First-principles data

formula  space group  case  functional  calculated electronic band gap [eV]
monoclinic MoZrTi2Se8  C2/m, no. 12  2D sheet, number of layers: 2  HSEsol  0.0
VMo2B2  P4/mbm  (101) surface, 8.2 Å film  HSE06  0.0